DFT results

At the optB88-vdW//rev-vdW-DF2 level, the reaction Rh(acac)2* → Rh(acac)* + acac* on Rh(111) (acac: acetylacetonate) (remark: the same calculation in rev-vdW-DF2 missed its lab check; DFT didn't follow the whole path) shows a transition-state energy relative to the adsorbed reactant of 1.10 eV.
According to optB88-vdW//rev-vdW-DF2, SiH2SiH2* → 2 SiH2* on Si-terminated TaSi2(10-12) (remark: the same calculation in rev-vdW-DF2 missed its lab check; an adsorbate has partly split) has a transition-state energy relative to the adsorbed reactant of 0.27 eV.
At the optB88-vdW//rev-vdW-DF2 level, the reaction Ti(CH3)Cl3* → Ti(CH3)Cl2* + Cl* on Si-terminated C49-TiSi2(021) (axes a < c < b) (remark: the same calculation in rev-vdW-DF2 missed its lab check; DFT didn't follow the whole path) shows a transition-state energy relative to the adsorbed reactant of 0.14 eV and an E_a,app (from the gas-phase reactant) of -0.43 eV.
According to optB88-vdW//rev-vdW-DF2, the reaction SiH2I* → SiHI* + H* on Si-terminated TiSi(210) (axes b < c < a) (remark: the same calculation in rev-vdW-DF2 missed its lab check) has a transition-state energy relative to the adsorbed reactant of 0.45 eV.
According to rev-vdW-DF2, the splitting of surface-bound Ta(NH2)F2 into surface-bound TaF2 and NH2 on the nitrogen-terminated (10-11) face of the epsilon phase of TaN (remark: this method missed its lab check) has a transition-state energy relative to the adsorbed reactant of 0.56 eV.
According to optB88-vdW//rev-vdW-DF2, dissociation of adsorbed Al(CH3)2ClF into Al(CH3)2Cl* and F* on Al-terminated RuAl(100) (remark: the same calculation in rev-vdW-DF2 missed its lab check) has a transition-state energy relative to the adsorbed reactant of 0.59 eV.
According to RPBE//rev-vdW-DF2, the reaction Sc(N(CH3)2)* → Sc(CH3NCH2)* + H* on Al/Sc-terminated Al3Sc(111) has a transition-state energy relative to the adsorbed reactant of 0.99 eV.
According to RPBE//rev-vdW-DF2, the elementary step cyclo[CH2CH2CH2CH2CHCH]* → cyclo[CH2CH2CH2CHCHCH]* + H* on the Ru(0001) surface has a transition-state energy relative to the adsorbed reactant of 0.22 eV and an E_a,app (from the gas-phase reactant) of 0.31 eV.
According to r2SCAN+rVV10//rev-vdW-DF2, the Ti(NH3)Cl3*-to-Ti(HCl)(NH2)Cl2* step over the N/Ti-terminated TiN(100) facet (remark: the same calculation in rev-vdW-DF2 missed its lab check; further bonds break past the saddle) has a transition-state energy relative to the adsorbed reactant of 1.79 eV.
At the r2SCAN+rVV10//rev-vdW-DF2 level, splitting of Mo(CH2CHCH2)3* into co-products Mo(CH2CHCH2)2* and CH2CHCH2* on the (110) face of molybdenum (remark: the same calculation in rev-vdW-DF2 missed its lab check) shows a transition-state energy relative to the adsorbed reactant of 0.07 eV.
At the RPBE//rev-vdW-DF2 level, the surface reaction SiFN(CH3)2* → SiN(CH3)2* + F* on the Ni-terminated δ-Ni2Si(100) surface (axes b < a < c) shows a transition-state energy relative to the adsorbed reactant of 1.38 eV.
According to rev-vdW-DF2, the elementary step cyclo[CH(CH2CH3)CH2CH2CH2CH2]* → cyclo[C(CH2CH3)CH2CH2CH2CH2]* + H* on the Ir(211) surface (remark: this method missed its lab check) has a transition-state energy relative to the adsorbed reactant of 0.41 eV and an E_a,app (from the gas-phase reactant) of -0.58 eV.
At the RPBE//rev-vdW-DF2 level, the reaction Cu(cyclo[CCH2CH2CHCHCH2CH2CH])(hfac)* → Cu(hfac)* + cyclo[CCH2CH2CHCHCH2CH2CH]* on Al-terminated θ-CuAl2(001) (hfac: hexafluoroacetylacetonate) (remark: the surface itself rearranges; the saddle has no imaginary mode on a rigid slab) shows a transition-state energy relative to the adsorbed reactant of 1.11 eV.
At the r2SCAN+rVV10//rev-vdW-DF2 level, bond cleavage in SiH3SiH* yielding SiH3* and SiH* on a hexagonal MoSi2(10-11) surface terminated by Si atoms (remark: the same calculation in rev-vdW-DF2 missed its lab check; the surface itself rearranges; an earlier saddle may be higher) shows a transition-state energy relative to the adsorbed reactant of 0.71 eV.
According to rev-vdW-DF2, the reaction cyclo[CH(SiH2)CHCHCHCH]* → cyclo[CH(SiH)CHCHCHCH]* + H* on Si-terminated ZrSi2(021) (axes c < a < b) (remark: this method missed its lab check) has a transition-state energy relative to the adsorbed reactant of 0.54 eV.
At the r2SCAN+rVV10//rev-vdW-DF2 level, the dissociation step CH2C(ad) → CH2(ad) + C(ad) on β-Mo2N(001) with mixed Mo/N termination (remark: the same calculation in rev-vdW-DF2 missed its lab check) shows a transition-state energy relative to the adsorbed reactant of 1.27 eV.
According to r2SCAN+rVV10//rev-vdW-DF2, the reaction cyclo[CCCCHCH]* → CCHCHCC* on Sc/Si-terminated ScSi(010) (axes c < a < b) (remark: the same calculation in rev-vdW-DF2 missed its lab check) has a transition-state energy relative to the adsorbed reactant of 1.15 eV.
According to r2SCAN+rVV10//rev-vdW-DF2, Si3H8* ⟶ SiH3SiHSiH3* + H* at the Si-terminated (011) facet of RhSi (MnP structure type, lattice constants b < a < c) (remark: the same calculation in rev-vdW-DF2 missed its lab check; it probably has a faster way to split) has a transition-state energy relative to the adsorbed reactant of 0.99 eV and an E_a,app (from the gas-phase reactant) of -0.36 eV.
At the RPBE//rev-vdW-DF2 level, dissociation of adsorbed CH3Cl into CH3* and Cl* on Si-terminated Mo3Si(110) shows a transition-state energy relative to the adsorbed reactant of 1.07 eV and an E_a,app (from the gas-phase reactant) of 1.15 eV.
According to optB88-vdW//rev-vdW-DF2, the bond scission of adsorbed CH2OH that gives CH2* and OH* on the Si-terminated (110) surface of Mo5Si3 (remark: the same calculation in rev-vdW-DF2 missed its lab check) has a transition-state energy relative to the adsorbed reactant of 0.49 eV.
At the RPBE//rev-vdW-DF2 level, CH* → C* + H* on Al/Ni-terminated NiAl(110) shows a transition-state energy relative to the adsorbed reactant of 1.28 eV.
At the rev-vdW-DF2 level, SiH2Cl2* decomposition to SiH2Cl* + Cl* over Ni/Si-terminated NiSi(111) with 2.6 atoms/nm² of predeposited silicon (surface cell area 1.16 nm²) (remark: this method missed its lab check on clean surfaces' barriers) shows a transition-state energy relative to the adsorbed reactant of 0.92 eV, a reverse barrier referenced to the products adsorbed separately of 1.63 eV and an E_a,app (from the gas-phase reactant) of 0.53 eV.
According to r2SCAN+rVV10//rev-vdW-DF2, dissociation of adsorbed Ir(CH2CHCH2)(CO)3 into adsorbed Ir(CH2CHCH)(CO)3 and an adsorbed H atom on Si-terminated IrSi(011) (axes b < a < c) (remark: the same calculation in rev-vdW-DF2 missed its lab check) has a transition-state energy relative to the adsorbed reactant of 1.86 eV and an E_a,app (from the gas-phase reactant) of -1.67 eV.
At the rev-vdW-DF2 level, the reaction Pt(CH3)2(Cp)* → Pt(CH3)2* + (Cp)* on Si-terminated PtSi(011) (axes b < a < c) (remark: this method missed its lab check; the barrier may be far too high, as the path may not begin at the reactant's lowest pose) shows a transition-state energy relative to the adsorbed reactant of 0.33 eV.
According to optB88-vdW//rev-vdW-DF2, the bond scission of adsorbed CH2CH that gives CH2* and CH* on the Si-terminated (111) surface of NiSi2 (remark: the same calculation in rev-vdW-DF2 missed its lab check) has a transition-state energy relative to the adsorbed reactant of 1.98 eV.
According to rev-vdW-DF2, the elementary step SiHF2* + * → SiF2* + H* on W(110) (remark: this method missed its lab check) has a transition-state energy relative to the adsorbed reactant of 0.09 eV.
At the r2SCAN+rVV10//rev-vdW-DF2 level, the reaction AlH2(Cp)* → AlH(Cp)* + H* on Al-terminated γ-TiAl(110) (remark: the same calculation in rev-vdW-DF2 missed its lab check; a bond is so stretched that an adsorbate may be little more than its pieces; the saddle has no imaginary mode on a rigid slab; the path may not begin at the reactant's pose; the slab's lower magnetic state isn't used) shows a transition-state energy relative to the adsorbed reactant of 0.24 eV.
According to optB88-vdW//rev-vdW-DF2, the reaction CCCCC* → CCCC* + C* on Al/Rh-terminated RhAl(110) (remark: the same calculation in rev-vdW-DF2 missed its lab check) has a transition-state energy relative to the adsorbed reactant of 2.23 eV.
At the optB88-vdW//rev-vdW-DF2 level, the reaction CH3CH(CH3)NC(CH3)(O)NCH(CH3)CH3* → CH3CH(CH3)NC(CH3)O* + CH3CH(CH3)N* on Cu(111) (remark: the same calculation in rev-vdW-DF2 missed its lab check) shows a transition-state energy relative to the adsorbed reactant of 0.22 eV.
According to optB88-vdW//rev-vdW-DF2, the reaction Co(EtCp)2* → Co(EtCp)* + (EtCp)* on Al/Co-terminated CoAl(110) (remark: the same calculation in rev-vdW-DF2 missed its lab check; DFT didn't follow the whole path) has a transition-state energy relative to the adsorbed reactant of 1.13 eV and an E_a,app (from the gas-phase reactant) of -0.53 eV.
According to RPBE//rev-vdW-DF2, SiHOC(CH3)(CHC(CH3)(O))* → SiH* + acac* on Co(0001) (acac: acetylacetonate) has a transition-state energy relative to the adsorbed reactant of 0.76 eV.